At the HSE06 hybrid DFT level, WCoGe (No. 189) (remark: doubtful: it includes the strain energy of another functional's geometry) shows an E_f of 0.15 eV/atom. At the HSE06 hybrid DFT level, Au3Al2 (No. 62) (remark: doubtful: it includes the strain energy of another functional's geometry) shows an E_f of -0.35 eV/atom.